{"formula": "Hf3NbGa2N2", "sg": "P3m1", "xc": "SevenNet-0 (machine-learned potential)", "remark": "without LO-TO splitting", "highest optical phonon frequency at Γ [cm-1]": 483}
{"formula": "GaAl2InBAs5", "sg": "Cm", "xc": "r²SCAN+SOC", "cell volume per atom [Å3/atom]": 21.8}